Cl⁻ formation via the gas-phase ion-pair process LaCl + e → Cl⁻ + La⁺ + e
functional: PBE0-D3(BJ)//ωB97X-D3(BJ)
remark: not checked against measurements; a ground state's spin is unsure; an atom's spin-orbit lowering may be too small
0 K thermochemical limit for the reaction: 7.06 eV

clean GaN(0001)-(2×2) surface with Ga adatoms, neutral Be atom on Ga's site, in-plane supercell area 1.05 nm²
functional: HSE06-D3(BJ)//r2SCAN+rVV10
remark: r2SCAN+rVV10 missed its lab check; the polar slab has an unscreened field
segregation energy from the fifth atomic layer to an adatom's place (negative if favourable): 1.69 eV
segregation energy from the fifth atomic layer to the top atomic layer (a threefold site) (negative if favourable): -0.74 eV
relative energy of the impurity in the third vs. the fifth atomic layer (negative if the third is more stable): -0.18 eV

interstitial O in amorphous In-Ga-Zn oxide (In:Ga:Zn = 2:1:3), at a site where it rests at charge 0 as a peroxide ion, with O bonded to In at 2.09 Å, In at 2.19 Å, and O bonded to In at 2.20 Å, Zn at 2.24 Å, Fermi level at the conduction band minimum, against ½O2
functional: HSE06
remark: a learned potential made the glass; not checked against measurements, and a related check on crystals missed; a single hole may be bound too weakly; one site in one model
formation energy of the defect in the -1 charge state: 0.21 eV

Ga2O3 in the amorphous state, O atom (bonded to 3 Ga at 1.88 to 1.97 Å), defect-free, melt-quenched sample 1
functional: HSE06 on r2SCAN geometries
remark: such values missed their lab check; a learned potential made the glass
nuclear quadrupole coupling constant C_Q of ¹⁷O: 3.69 MHz

densified amorphous SiO2, one H2O molecule, at one cell's lowest site, centred 1.6 Å from the nearest atom of the undisturbed glass, closest contact H to O 1.64 Å, at rest
functional: r2SCAN+rVV10
remark: the glass is a bond-switching model
7th largest harmonic wavenumber of the guest species with the host immobilized: 570 cm^-1
8th largest harmonic wavenumber of the guest species with the host immobilized: 330 cm^-1
9th largest harmonic wavenumber of the guest species with the host immobilized: 190 cm^-1

gas-phase reaction TeMeF → TeMe + F
functional: a collision-limit estimate on ωB97M(2)//PBE0-D3(BJ)
remark: not checked against measurements; spin-orbit coupling is treated only roughly
upper limit of log10 k∞ (k∞ in s⁻¹) at 200 °C: -22.2
upper limit of log10 k∞ (k∞ in s⁻¹) at 300 °C: -15.5
upper limit of log10 k∞ (k∞ in s⁻¹) at 400 °C: -10.8

an interstitial O2 molecule in amorphous In-Zn oxide (In:Zn = 2:1)
functional: HSE06
remark: a learned potential made the glass; not checked against measurements, and a related check on crystals missed
standard deviation over sites beside voids of the effective correlation energy U: 0.48 eV

amorphous In-Ga-Zn oxide (In:Ga:Zn = 1:1:4), O atom (of those within 4 Å) whose 1s level changes most at an O vacancy (charge +2)
functional: r2SCAN with a full core hole
remark: such values missed their lab check; a learned potential made the glass; some sites include a lasting rearrangement of the glass
shift in the O K-edge absorption threshold from that of the same atom with no defect, average of 16 sites: -0.19 eV
defect-induced shift of the O K-edge XAS onset for the same atom (lowest of 16 sites): -0.99 eV
defect-induced shift of the O K-edge XAS onset for the same atom (highest of 16 sites): 0.48 eV
1σ spread in the O K-edge onset shift across 16 sites: 0.44 eV
shift of the onset of the O K-edge absorption (relative to the same atom without the defect, mean over the 4 sites where it's bonded to 1 In, 1 Ga and 1 Zn): -0.32 eV
shift of the onset of the O K-edge absorption (relative to the same atom without the defect, mean over the 3 sites where it's bonded to 4 Zn): -0.08 eV